First-principles data

| Crystal | Symmetry | Case | Method | Remark | Result |
|---|---|---|---|---|---|
| ordered Hf0.5Zr0.5O2 | Pc, monoclinic | C substitutional on O (C_O), on the O sublattice with 2 Hf and 2 Zr neighbours, average bond length 2.19 Å, total magnetization 0 μB for q = +2 and 1 μB for q = +1, in a metastable structure at q = +1 | HSE06 | it has rearranged away from the named sites; one charge is never the lowest (negative U) | charge-state transition level (2+/+) referenced to the VBM 4.39 eV; charge-state transition level (2+/+) under the CBM 1.23 eV |
| gas-phase ligand exchange SiH2(CH3)2 + SiH4 → SiH3CH3 + SiH3CH3 | - | - | CCSD(T)//ωB97X-D3(BJ) | not checked against measurements | ΔH of reaction at 298 K 2.7 kJ/mol |
| amorphous GaZnO_x (Ga/Zn = 2/1) | - | Ga atom (bonded to 4 O at 1.86 to 1.98 Å), quenched sample no. 4, free of defects | r²SCAN | such values missed their lab check; a learned potential made the glass; the sign means little, as η is near 1 | ⁷¹Ga QCC (C_Q) -19.3 MHz; electric field gradient asymmetry parameter 0.90 |
| Ge(100)-(2×1):H with H–Ge–Ge–H dimers | - | Al atom (in C4H10AlO; bonded to O and C, and to Ge of the surface) of the adsorbed product of the step Ge-H* + AlMe2(OiPr) → Ge-AlMe(OiPr)* + CH4, coverage 0.78 × 10¹⁴ cm⁻² | PBEsol ΔSCF on r²SCAN+rVV10 geometries | not checked against measurements; the product may have lower forms | Al 2p3/2 BE shift from Al coordinated to O and 2 C in dimethylaluminum isopropoxide (DMAI) vapor -1.33 eV |
| amorphous Ga2O3 | - | reaction Ga-O + NH3 → Ga-NH2 + H-O of one molecule with one Ga-O bond, at one 1.84 Å bond picked as typical, with the attacked Ga bonded to 4 O, and the leaving O to 3 Ga at angles of 114° and 114° to the bond | r²SCAN+rVV10 | a learned potential made the glass; other bonds change too; the attacked bond doesn't fully break; includes a lasting rearrangement of the glass | zero-point energy (ZPE) contribution to the transition state energy, referenced to the isolated molecule and the empty glass 0.02 eV; zero-point contribution to the energy of reaction (referenced to the isolated molecule and pristine glass) 0.16 eV |
| amorphous In-Zn oxide (In:Zn = 1:3) | - | Zn atom (bonded to 4 O; 2.37 Å from the defect) (the higher in coupling of 2 such) at interstitial H (charge -1; as H on metal; nearest metals Zn at 1.6 Å, Zn at 2.4 Å, Zn at 2.4 Å, Zn at 2.7 Å and Zn at 3.2 Å) | r²SCAN | such values missed their lab check; a learned potential made the glass; usually not the lowest form at this charge; includes a lasting rearrangement of the glass; the sign means little, as η is near 1 | ⁶⁷Zn quadrupolar coupling constant C_Q 23.5 MHz; electric field gradient asymmetry parameter 0.95 |
| silver (100) surface, bare before adsorption, with 0.8 × 10¹⁴ F atoms/cm² adsorbed | - | surface area of 1.33 nm² per cell | r²SCAN+rVV10 | from a provisional projection | mean F-Ag ICOHP for added F bonded to 4 Ag -0.54 eV; mean F-Ag bond order (ICOBI) for added F bonded to 4 Ag 0.08 |
| exchange reaction AlH(CH3)2(g) + SiCl(CH3)3(g) → AlH(CH3)Cl(g) + Si(CH3)4(g) | - | - | transition-state theory with Eckart tunneling on r²SCAN-D4//ωB97X-D3(BJ) | not checked against measurements | log10 of the high-pressure-limit rate constant (cm³ molecule⁻¹ s⁻¹) at 100 °C -27.0; log10 of the high-pressure-limit rate constant (cm³ molecule⁻¹ s⁻¹) at 200 °C -24.6; log10 of the high-pressure-limit rate constant (cm³ molecule⁻¹ s⁻¹) at 300 °C -23.0; log10 of the high-pressure-limit rate constant (cm³ molecule⁻¹ s⁻¹) at 400 °C -21.8 |